Within r2SCAN+rVV10 and r2SCAN, MgCd4Te5 (I-4m2) (remark: signs depend on the cell's orientation) is found to have a piezoelectric constant d15 of -5.2 pC/N and a piezoelectric constant d31 of -2.9 pC/N.